Calculated properties

Hg3SeTe2 (P-3m1, No. 164)
functional: MACE-MPA-0 (machine-learned potential)
remark: without LO-TO splitting
ω_max(Γ): 96 cm-1

strontium bismuth tantalum oxide Sr2BiTaO6 (P21/c, No. 14)
functional: DFT-r2SCAN
volume: 14.9 Å^3/atom

PbHfO2S (P4/mmm, No. 123), at a pressure of 3 GPa
functional: DFT-HSE06
calculated lowest direct bandgap: 1.900 eV

Sr (Im-3m), +1.6% biaxial strain in the (001) plane
functional: DFT-PBEsol
crystallographic density D_x: 2.820 g cm⁻³
mean nearest-neighbor separation: 4.063 angstrom
min. Sr–1NN distance: 4.063 angstrom
longest Sr–X distance (X = first-shell neighbor): 4.063 angstrom
strain along the (001) plane normal: -2.295 %
experimental value: unstrained Sr (γ, bcc, Im-3m): density = 2.52 g/cm³ (high-temperature phase, actual measurement temperature unclear)